{"compound": "amorphous In-Zn oxide (In:Zn = 5:1)", "system": "In atom (bonded to 6 O at 2.03 to 2.47 Å), defect-free, quenched sample 1", "method": "r2SCAN with semicore states", "remark": "such values missed their lab check, which had only other elements; a learned potential made the glass", "¹¹⁵In quadrupolar coupling constant C_Q [MHz]": -302}
{"compound": "amorphous InGaZnO_x (In/Ga/Zn molar ratio 2/1/1)", "system": "In atom (bonded to 5 O; 3.30 Å from the defect) at an O vacancy holding two H (charge +2; as one H on metal and a hydroxyl; the missing O was bonded to 3 In and 1 Zn; nearest metals Zn at 1.8 Å, In at 2.1 Å, In at 2.4 Å, In at 2.4 Å and Ga at 3.8 Å)", "method": "r²SCAN", "remark": "not checked against measurements; a learned potential made the glass; without the cell's charged background, about 0.2 eV higher per unit of positive charge; with the core hole its sign may differ", "In 1s XPS binding energy shift (initial-state approximation) referenced to the mean of all In sites in the defect-free film [eV]": 0.25, "initial-state In 1s core-level shift (CLS) from the same atom's binding energy in the pristine structure [eV]": 0.09}
{"compound": "a-InGaZnO₄ (6.9 OH/nm²)", "system": "tetrakis(dimethylamido)hafnium adsorbed on a full inhibitor layer of butanethiol (bound by BuSH + OH* → C4H9S* + H2O; 5.2 per nm²), in-plane cell area 1.16 nm²", "method": "transition-state theory on optB88-vdW//r2SCAN+rVV10", "remark": "not checked against measurements; one patch of a glass that a learned potential made; the slab has a lower form; with estimated vibrations", "log10 of the rate coefficient for molecular desorption in s⁻¹ at 150 °C": 8.2, "log10 of the rate coefficient for molecular desorption in s⁻¹ at 250 °C": 10.3, "log10 of the rate coefficient for molecular desorption in s⁻¹ at 350 °C": 11.7}
{"compound": "gaseous Rh(CO)(NO)", "system": "name: carbonyl(nitrosyl)rhodium", "method": "B2GP-PLYP-D3(BJ)//ωB97X-D3(BJ)", "remark": "not checked against measurements; the double hybrid and the other functionals disagree; spin-contaminated", "adiabatic IP [eV]": 9.43}
{"compound": "W", "space_group": "Im3̄m, cubic", "system": "under uniaxial tension along [110], all other stress components relaxed", "method": "GGA-PBEsol", "remark": "the same calculation in r2SCAN missed its lab check; in r2SCAN an instability sets in before the peak", "ideal tensile strength σ_ideal at the first Cauchy stress maximum [GPa]": 53.3}
{"compound": "gaseous PF3", "method": "PBE0-D3(BJ)", "molecular dipole moment [D]": 0.98, "ε_HOMO [eV]": -9.26, "calculated HOMO–LUMO gap [eV]": 8.78, "E_ZPVE [kJ mol⁻¹]": 22.5, "S°(298 K) [J/(mol K)]": 273, "harmonic wavenumber of the strongest infrared band [cm⁻¹]": 857}
{"compound": "zinc-blende AlP", "space_group": "F4̄3m, cubic", "system": "Sn-on-P substitution, charge state -1, free-carrier scattering neglected", "method": "HSE06 (partly with r2SCAN force constants) + T-matrix and Boltzmann transport", "remark": "the same calculation in r2SCAN missed its lab check on dopants that give free carriers; the defect's scattering is probably a little low", "κL at 300 K with 1 × 10¹⁷ defects/cm³ [W/mK]": 105, "phononic thermal conductivity at 300 K with 1 × 10¹⁸ defects per cubic centimeter [W/mK]": 99.5, "lattice heat conductivity for 1 × 10¹⁹ defects per cubic centimeter at 300 K [W/mK]": 80.0, "κph (T = 300 K, N_def = 1 × 10²⁰ cm⁻³) [W/mK]": 42.6, "phonon heat conductivity for 1 × 10²¹ defects per cubic centimeter at 300 K [W/mK]": 14.5}
{"compound": "amorphous ternary oxide containing indium and gallium in a mole ratio of 3 to 1", "system": "In atom (neighbours O at 2.13, 2.14, 2.16 and 2.18 Å; H at 1.77 Å; nearest metal In at 3.18 Å; 1.77 Å from the defect) at interstitial H (charge -1; as H on metal; nearest metals In at 1.8 Å, In at 2.0 Å, Ga at 3.3 Å, Ga at 3.4 Å and Ga at 3.5 Å)", "method": "r2SCAN ΔSCF", "remark": "not checked against measurements; a learned potential made the glass; usually not the lowest form at this charge; includes a lasting rearrangement of the glass; without the cell's charged background, about 0.2 eV higher per unit of positive charge", "XPS chemical shift ΔEb of the In 3d level relative to its mean in the defect-free film [eV]": -0.09}
{"compound": "bare Co(0001)", "system": "ordered monolayer of the alkyne C6H10 (R-C≡CH → RCC* + ½ H2, R = butyl), 4.76 molecules per nm², 1 per cell", "method": "BEEF-vdW on rev-vdW-DF2 geometries", "remark": "not checked against measurements", "grafting energy per molecule from the vapour onto the ungrafted surface (favourable when negative) [eV]": -1.54, "substrate work function before coating [eV]": 5.13}
{"compound": "(Mg, Si)-codoped GaN in the rocksalt structure (8.33% and 8.33% of cation sites, respectively)", "system": "σ = 0, single SQS configuration, Ga₄₀Mg₄Si₄N₄₈", "method": "r2SCAN+rVV10", "remark": "the same calculation in HSE06 missed its lab check", "calculated Eg (counting any defect levels) [eV]": 1.6}
{"compound": "the reaction Co(Me-amd)2(g) + 6 SiH2Cl2(g) → CoSi2(s) + 2 CH3NC(CH3)NCH2(g) + 4 SiHCl3(g) + 5 H2(g)", "system": "Me-amd: N,N'-dimethylacetamidinate", "method": "optB88-vdW//rev-vdW-DF2", "remark": "this method missed its lab check, putting depositions too far uphill", "ΔE_elec of reaction [eV]": 0.11, "free energy change of the reaction at 200 °C, 1 bar of each gas [eV]": -2.26, "free energy change of the reaction at 300 °C, 1 bar of each gas [eV]": -2.65, "free energy change of the reaction at 400 °C, 1 bar of each gas [eV]": -3.06}
{"compound": "gaseous FeCp(SiH3)(CO)2", "system": "name: dicarbonyl(cyclopentadienyl)(silyl)iron", "method": "ωB97M-V//ωB97X-D3(BJ)", "remark": "not checked against measurements; the double hybrid and the other functionals disagree", "adiabatic IP [eV]": 7.41}
{"compound": "monoclinic HfO2", "space_group": "P21/c", "system": "W on Hf's site, charge -1, spin 3/2, about C1 symmetry, nucleus: Hf with 7 O at 2.04 to 2.24 Å, 3.41 Å from the atom with the most spin", "method": "r2SCAN on HSE06 geometries", "spin-up minus spin-down electron count in the atom's Voronoi cell [electrons]": 0.007}
{"compound": "SiMe2(NMe2)2 adsorbed on 4H-SiC(0001), with one OH on each top Si atom", "system": "molecular adsorption, coverage 1.02 nm⁻²", "method": "HSE06-D3//r2SCAN+rVV10", "remark": "not checked against measurements; an idealized termination", "E_ads (negative for stable adsorption) [eV]": -0.59}
{"compound": "5-atom Mo cluster on the clean buckled-dimer Si(100)-p(2×2) surface", "system": "non-reacted adsorption configuration", "method": "GGA-PBEsol", "remark": "the same calculation in r2SCAN+rVV10 missed its lab check; an atom lies within the surface; rests on an intact structure that is metastable against reacting with the surface; the flat form isn't level", "energy of the heaped or upright form less the flat-lying form [eV]": -0.37}
{"compound": "the gas-phase reaction SbMe2(NiPr2) → SbMe2 + NiPr2", "method": "a collision-limit estimate on PBE0-D3(BJ)", "remark": "not checked against measurements", "upper-bound log10 k(p→∞) at 200 °C, with k in s⁻¹": -2.7, "upper-bound log10 k(p→∞) at 300 °C, with k in s⁻¹": 1.2, "upper-bound log10 k(p→∞) at 400 °C, with k in s⁻¹": 4.0}